Calculated properties

1. Ta$_{3}$Nb$_{3}$C$_{2}$N$_{4}$ [Cm, No. 8], at 7.5 GPa: DFT-r2SCAN average volume per atom 11 Å^3/atom